Calculated properties

compound, space group, method, states at the Fermi level per eV per atom of its element (Ba 5d), states at the Fermi level per eV per atom of its element (La 5d), states at the Fermi level per eV per atom of its element (La 4f), states at the Fermi level per eV per atom of its element (Mn 3d), states at the Fermi level per eV per atom of its element (O 2p)
rhombohedral Ba₄LaMn₃O₁₂, R-3m, r2SCAN+U, 0.049, 0.071, 0.068, 0.59, 0.63